We ran GLLB-SC on calcite-type gallium borate and found that its effective mass of electrons is 0.53 m_0.
We ran DFT (PBEsol) on AlLuLa2O6 [C2/m] and found that its effective mass of electrons is 1.07 m_0.
When CuKH2O2 [Pm] is calculated with DFT (r2SCAN), the effective mass of electrons is 0.62 m_0.
We ran DFT (LDA) on SnI2 [Pnma] (remark: doubtful) and found that its effective mass of electrons is 0.50 m_0.
We ran vdW-DF-cx on Y2GeSiO7 [Cm] ([001] axis strained by +1.5%, remaining dimensions unchanged) and found that its effective mass of electrons is 0.48 m_0.
When ordered SnZr0.5Ti0.5O3 [I4mm] is calculated with DFT (PBE) (remark: doubtful), the effective mass of electrons is 1.07 m_0.
We ran PBEsol+U on CoMgO2 [Pmn2_1] (remark: not the ground state) and found that its effective mass of electrons is 0.30 m_0.
We ran DFT (PBEsol) on ordered Ti0.5Zr0.5O2 [Cmmm] (lattice parameters set to HfZrO4 values) (remark: doubtful) and found that its effective mass of electrons is 1.06 m_0.